DFT results

PBEsol predicts that the (110) face of intermetallic BaSr2Ca3 in P4/mmm (13.0 Å slab) (remark: doubtful: the cells may differ in a second way, such as a distortion that only some of them made, so their differences needn't come from the stated change) has an E_surf of 0.4 J/m^2.